{"formula": "missing O atom with 2 F atoms added, near the boundary of amorphous Al2O3 on amorphous In3GaZn2O8", "case": "a-In3GaZn2O8 side of interface 1, d = 0.4 Å", "xc": "HISS", "remark": "one site in one model; shallow levels aren't counted", "stable charge across the gap of amorphous In3GaZn2O8 [e]": 0.00}